DFT results

Q: What does rev-vdW-DF2 give for the carbon-depositing step CCHCCHC* → CHCCHC* + C* on the (10-11) face of ruthenium (remark: this method missed its lab check)?
A: The reaction barrier measured from the adsorbed reactant is 0.48 eV.

Task: estimate the optB88-vdW//rev-vdW-DF2 result for the reaction CH3CH2I* → CH2CH2I* + H* on Mo(110) (remark: the same calculation in rev-vdW-DF2 missed its lab check; the path may rise further; only an estimate, as no saddle converged; further bonds break past the saddle; the top lies below the separated reactants or products).
Answer: reaction barrier measured from the adsorbed reactant 0.08 eV and transition-state energy referenced to the vapour-phase reactant -1.33 eV

Task: estimate the optB88-vdW//rev-vdW-DF2 result for Al(CH3)2Cl* → Al(CH3)2* + Cl* on Rh(211) (remark: the same calculation in rev-vdW-DF2 missed its lab check; it probably has a faster way to split).
Answer: reaction barrier measured from the adsorbed reactant 0.07 eV and transition-state energy referenced to the vapour-phase reactant -2.40 eV